Within r²SCAN, the (221) surface of Ni2MnIn (space group Fm-3m) is found to have a work function of 4.20 eV.
Within r²SCAN, a (10-1)-oriented HfTi5C3 surface (space group C2/m, no. 12) is found to have a work function of 3.49 eV.
Within r²SCAN+rVV10, a (100)-oriented Hf2NiAs surface (space group P2_1/m, no. 11) (no spin) is found to have a work function of 4.32 eV.
a (20-1)-oriented Y2FeSi2 surface (space group C2/m, no. 12) was studied in r²SCAN, where its work function equals 2.61 eV.
a (35-81)-oriented W6Mo surface (space group R-3, no. 148) was studied in r²SCAN, where its work function equals 4.26 eV.
Within r²SCAN, the (311) surface of YAl2 (space group Fd-3m) is found to have a work function of 3.61 eV.
a (10-13)-oriented Si2Te3 surface (space group P-31m, no. 162) was studied in r²SCAN+rVV10, where its work function equals 4.52 eV.
a (20-1)-oriented monoclinic Pt3Si surface was studied in r²SCAN, where its work function equals 5.45 eV.